rSCAN run on lanthanum tantalate in I41/a finished: theoretical energy band gap = 5.2 eV